## AgGeTeO6 (space group C2/c, monoclinic)
r2SCAN meta-GGA results
mean on-site interatomic force constant (IFC) for Ag: 144 N/m
mean on-site interatomic force constant (IFC) for Ge: 404 N/m
mean on-site interatomic force constant (IFC) for Te: 707 N/m
mean on-site interatomic force constant (IFC) for O: 248 N/m

## Ti2V4O9 (space group P-3c1, trigonal)
r2SCAN+U results
mean on-site interatomic force constant (IFC) for Ti: 306 N/m
mean on-site interatomic force constant (IFC) for V: 274 N/m
mean on-site interatomic force constant (IFC) for O: 202 N/m

## MgMnAsO6 (space group P-31c, trigonal)
r2SCAN+U results
mean on-site interatomic force constant (IFC) for Mg: 110 N/m
mean on-site interatomic force constant (IFC) for Mn: 405 N/m
mean on-site interatomic force constant (IFC) for As: 352 N/m
mean on-site interatomic force constant (IFC) for O: 238 N/m

## Tl2AcPu3O12 (space group R-3m)
r2SCAN meta-GGA results
mean on-site interatomic force constant (IFC) for Tl: 26 N/m
mean on-site interatomic force constant (IFC) for Ac: 126 N/m
mean on-site interatomic force constant (IFC) for Pu: 732 N/m
mean on-site interatomic force constant (IFC) for O: 155 N/m